Ga4Te2SeS, neutral Ga-site vacancy (site 7 of 8) in a sheet, 32-atom cell by hybrid DFT (HSE06) -> computed ε(lowest unoccupied) − ε(highest occupied) 0.000 eV
Sn3Si3N8 (space group C2), neutral Sn-site vacancy (site 2 of 2), 28-atom cell by PBEsol+SOC -> computed ε(lowest unoccupied) − ε(highest occupied) 0.000 eV
In7P2As4Sb (space group P1) by DFT-LDA -> computed ε(lowest unoccupied) − ε(highest occupied) 0.000 eV
Pb7Se4Te3 (space group Immm), neutral Pb-on-Se antisite (site 2 of 2), 28-atom cell by DFT (r2SCAN) -> computed ε(lowest unoccupied) − ε(highest occupied) 0.000 eV